DFT results

Formula, Symmetry, Case, Method, Remark, Result
TaSn2, Fddd, "(100) surface, 5.6 Å film", r2SCAN, -, E_vac − EF 4.6 eV
Ir4TiSc3, "P4/mmm, #123", "(110) surface, d_slab = 4.4 Å", HSE06, -, E_vac − EF 3.9 eV
ullmannite-type IrSbSe, "P213, #198", "(001) surface, d_slab = 12.4 Å", HSE12, -, calculated bandgap energy 1.1 eV
Al2NiIr2Ru3, "P4/mmm, #123", "(110) surface, d_slab = 5.8 Å", PBEsol, -, E_vac − EF 5.0 eV
Al15AgNi2Co3, "Cm, #8", -, MACE-MPA-0 (machine-learned potential), -, Hill shear modulus 39.26 GPa; polycrystalline Young's modulus (Hill) 104.2 GPa; ω_max(Γ) of the simulation cell 301.2 cm⁻¹; excess enthalpy over a mechanical mixture of R3m CoNiAl5 and R3m CoAgAl5 12.00 meV per atom; Poisson's ratio (Hill) 0.327; polycrystalline P-wave velocity 5.889 km s⁻¹
CrSi (chromium monosilicide), "P4/nmm, #129", "(110) surface, d_slab = 10.6 Å", HSE06, -, N(E) within ~0.2 eV of EF 0.345 states/eV per atom
TlNaO2, "I41/amd, #141", "(101) surface, d_slab = 8.5 Å", HSE06, -, calculated bandgap energy 2.1 eV
ZnPdNbTi, "P4mm, #99", "neutral O at an interstitial site, 32-atom supercell", BEEF-vdW, -, N(E) within ~0.4 eV of EF 0.754 states/eV per atom
La4Sr3O9, "R3, #146", "neutral missing O atom (site 3 of 3), 32-site supercell, all Δμ = 0 relative to the elemental phases", r2SCAN, -, energy of formation 6.5 eV
ZrSrGe2O7, "C2, #5", "substitutional Ga impurity at the Ge site, 1 in every 6 substituted", PBEsol, -, total spin magnetic moment of the cell 1 μB; largest on-site spin moment 0.349 μB
InCo2Y2, "P4/mbm, #127", -, PET-OMat-S (machine-learned potential), -, heat of formation -0.3 eV atom⁻¹
GaPt8, "I4/mmm, #139", "(110) surface, d_slab = 11.7 Å", PBEsol, -, E_vac − EF 5.6 eV
hexagonal Laves phase WBe2, -, "neutral missing W atom, 36-atom supercell", SOGGA, -, N(E) within ~0.4 eV of EF 0.255 states/eV per atom
Hf2Cr2C3, "C2/m, #12", "(001) surface, d_slab = 9.7 Å", r2SCAN, doubtful, net magnetization 0.3 μ_B/atom
CaWO4 (calcium wolframate), "I41/a, #88", "substitutional Sr impurity at the Ca site, 25% Sr substitution", DD-RSH-CAM, -, calculated maximum bandgap in the neighbourhood of the Fermi energy 7.115 eV; calculated highest occupied to lowest unoccupied eigenvalue gap 7.115 eV
Al3InP2As2, "Cm, #8", "(010) surface, d_slab = 10.0 Å", N12-SX, -, electron affinity χ 4.2 eV
Ga2Pt4Ca3, "C2/m, #12", "(010) surface, d_slab = 6.4 Å", HSE06, doubtful, N(E) within ~0.2 eV of EF 0.370 states/eV per atom
CoAl, P3m1, "(11-20) surface, 4.0 Å film", HSE03, -, E_vac − EF 4.2 eV
TiSe2, R-3m, "sheet, 1 layer", HSE06+D3(BJ), doubtful: it includes the strain energy of another functional's geometry, heat of formation -1.1 eV atom⁻¹
CdO (cadmium monoxide), -, "(110) slab, about 11 Å thick, with magnesium in place of the outermost cadmium", HSE06, -, calculated minimum vertical band gap 2.427 eV
TiHfSSe3, "C2/m, #12", -, rVV10, -, heat of formation -1.3 eV atom⁻¹
H4FeO2Br2, C2/m, -, SCAN+rVV10, -, largest on-site spin moment 3.632 μB
Ba8Sr6Ir, R-3, "(11-20) surface, 11.4 Å film", r²SCAN+D3(BJ)-ATM, -, N(E) within ~0.2 eV of EF 1.203 states/eV per atom
PbBrI, "Pnma, #62", "(100) surface, d_slab = 8.7 Å", HSE06, doubtful: it includes the strain energy of another functional's geometry, specific surface energy 0.1 J/m^2